## rock-salt SrS, ε_[111] = +1.6%, uniaxial
DFT-r2SCAN results
lattice constant a: 6.062 Å
density: 3.570 g/cm³
mean distance to the nearest neighbour: 3.031 Å
shortest distance from S to its first shell of neighbours: 3.031 Å
longest distance from S to its first shell of neighbours: 3.031 Å
mean transverse strain: -0.428 %
experiment: unstrained SrS (Fm-3m): a = 6.019 Å, density = 3.643 g/cm³

## Al₂S₂Te (#12)
HSE06+D3(BJ) results
formation energy: -0.97 eV/atom